r2SCAN+rVV10 gives CaCu2O2 in I41/amd a net magnetization of 0.00 μ_B/atom.
r²SCAN gives Mg2Ag6Sb in P42/mnm a net magnetization of 0.00 μ_B/atom.
HSE gives AlBaN7O2Si5 in P1 a net magnetization of 0.00 μ_B/atom.
r²SCAN gives hexagonal perovskite Ba3MgO9Sb2 a net magnetization of 0.00 μ_B/atom.
r²SCAN predicts that Sr2FeAlO6 in P4/mmm has a net magnetization of 0.37 μ_B/atom.
r²SCAN gives ordered Mg0.25Hg0.75Te in P-43m a net magnetization of 0.00 μ_B/atom.
r²SCAN predicts that TbBiSe3 in R3m (remark: 4f moments left out) has a net magnetization of 0.00 μ_B/atom.
r2SCAN+rVV10 predicts that BaGe2Li2Mg2 in R-3m has a net magnetization of 0.00 μ_B/atom.